amorphous SiO2, one HF molecule, at one cell's lowest site, centred 2.78 Å from the nearest atom of the undisturbed glass, closest contact H to O 1.78 Å, at rest; r2SCAN+rVV10 (remark: a learned potential made the glass); guest harm. vib. freq. (highest, glass fixed): 3660 cm^-1; ω_harm of the guest (2nd highest mode, fixed host): 680 cm^-1; guest harm. vib. freq. (3rd highest, glass fixed): 590 cm^-1; harmonic vibrational frequency of the guest's 4th highest mode with the glass atoms frozen: 160 cm^-1; harmonic vibrational frequency of the guest's 5th highest mode with the glass atoms frozen: 100 cm^-1; harmonic vibrational frequency of the guest's 6th highest mode with the glass atoms frozen: 60 cm^-1